DFT results

When AgCuCdSiTe4 (I-4) is calculated with r2SCAN meta-GGA, the r2SCAN electronic dielectric constant is 10.27.

We ran r2SCAN meta-GGA on the (111) face of UCrC2 (uranium chromium carbide) (Pnma) and found that its surface energy σ is 1.98 J/m^2.

When BaTe2 (barium telluride) (I4/mcm) is calculated with r2SCAN+rVV10, the electron effective mass m* is 0.46 mₑ.

We ran a search for surface states (r2SCAN) on sulvanite-type Cu3NbSe4 and found that its theoretical in-gap extent of unoccupied surface states below the bulk CBM is 0.12 eV, its theoretical in-gap extent of occupied surface states above the bulk VBM is 0.00 eV and its theoretical part of the energy gap E_g taken up by surface states is 0.12 eV.

We ran r2SCAN+rVV10 on a (001)-oriented Sr2Pr2NiCrO8 surface (Amm2) (remark: the crystal distorts in a learned potential; 4f levels left out) and found that its depth of the conduction band minimum below the vacuum level in semilocal DFT is 3.06 eV and its ionisation potential from a semi-local functional is 3.36 eV.

When InTi7N8 (indium titanium nitride) (Fm-3m) is calculated with r2SCAN meta-GGA, the E_form is -1.56 eV per atom.

When ScTi2N3 (scandium titanium nitride) (Immm) is calculated with r2SCAN, harmonic, the r2SCAN wavenumber of the lowest Γ-point optical phonon (negative when imaginary) is 217 cm^-1, the r2SCAN wavenumber of the highest optical mode at Γ excluding the non-analytical term is 607 cm^-1, the lowest wavenumber of the cell-doubling phonons calculated with r2SCAN (negative if imaginary) is 153 cm^-1, the phonon ω_min (r2SCAN, negative if imaginary, else 0) is 0 cm^-1, the phonon cutoff frequency from r2SCAN is 654 cm^-1 and the avg. phonon freq. (DFT, r2SCAN) is 393 cm^-1.

When Ag2BeSnS4 (silver beryllium tin sulfide) (I-4) is calculated with HSE06 hybrid DFT, the magnetic moment is 0.00 μB/atom.

When Sr16Ni15RuO48 (strontium nickel ruthenium oxide) (P1) is calculated with r2SCAN+U, the modulus of rigidity is 49 GPa and the E-modulus is 125 GPa.

We ran a search for hops corrected in HSE06 (with a learned potential, which alone relaxed some or all structures) on Sc2In4O9 (P-3c1) (remark: here with no correction for the supercell's size) and found that its O vacancy migration barrier for 3D diffusion (HSE06) is 0.95 eV.

When RbTbMo2O8 (rubidium terbium molybdenum oxide) (C2/c) is calculated with HSE06 hybrid DFT, the E_form is -2.42 eV per atom.

We ran r2SCAN+rVV10 on GaSb (gallium antimonide) (P4/nmm) and found that its modulus of rigidity is 12 GPa and its E-modulus is 33 GPa. In experiments on GaSb (cubic, F-43m), the Young's modulus is 76 GPa (298 K). In experiments on GaSb (phase not stated), the shear modulus is 34.2 GPa (isotropic average).

When the (150) face of Ca-Ni-Al compound CaNiAl4 (Cmcm) (NSP calculation) is calculated with r2SCAN meta-GGA, the work function Φ is 3.75 eV.

We ran HSE06 hybrid DFT on Ba5Sb2O2 (P4/mmm) and found that its theoretical smallest direct band-gap energy E_g,dir is 0.88 eV.

We ran HSE06 hybrid DFT on Ag4Ir3BS8O32 (C2/m) and found that its theoretical energy band gap is 3.74 eV.

We ran r2SCAN meta-GGA on the (001) face of BaGa2As2 (barium gallium arsenide) (P2/m) and found that its surface energy σ is 0.45 J/m^2.